DFT results

We ran GGA-PBEsol on the Pt-Cu compound PtCu in P6_3/mmc and found that its E_f is 0.4 eV atom⁻¹.
We ran GGA-PBE on the hafnium tantalum carbide Hf3TaC4 in Pm-3m and found that its E_f is -0.9 eV atom⁻¹.
We ran r²SCAN on the barium silver sulfide BaAg2S2 in I4/mmm and found that its E_f is -1.0 eV atom⁻¹.
We ran PET-OMat-S (machine-learned potential) on Cd1 Mg1 S1 Se1 in P3m1 and found that its E_f is -1.0 eV atom⁻¹.
When the Nb-Ru-Pt-Ti compound NbRuPtTi in P4mm is calculated with LDA, the E_f is -0.6 eV atom⁻¹.
When the copper barium arsenide CuBaAs in P-6m2 is calculated with MS2, the E_f is -0.8 eV atom⁻¹.
When the vanadium tantalum carbide VTaC2 in P-6m2 is calculated with r²SCAN, the E_f is -0.5 eV atom⁻¹.
When the sodium copper oxide Na2CuO2 in I4/mmm is calculated with SevenNet-l3i5 (machine-learned potential), the E_f is -1.1 eV atom⁻¹.
We ran r²SCAN on the Ta-Ru-Co compound TaRuCo2 in P4/mmm and found that its E_f is -0.1 eV atom⁻¹.
We ran GGA-PBE on RhCuAl2 in P4/mmm and found that its E_f is -0.6 eV atom⁻¹.
When In2GaAlSb4 in P-42m is calculated with GGA-PBEsol, the E_f is -0.1 eV atom⁻¹.
When Rb3TaO8 in I-42m is calculated with r²SCAN, the E_f is -1.6 eV atom⁻¹.
When the niobium titanium carbide Nb2TiC3 in P-3m1 is calculated with GGA-PBE, the E_f is -0.7 eV atom⁻¹.
We ran r²SCAN on Nb4CN2 in I4/mmm and found that its E_f is -1.0 eV atom⁻¹.
We ran r²SCAN on Au1 Pd2 Sb1 Sn1 in P3m1 and found that its E_f is -0.3 eV atom⁻¹.
When N3 S1 Sc4 in Pm-3m is calculated with PET-OMAD-S (machine-learned potential), the E_f is -1.8 eV atom⁻¹.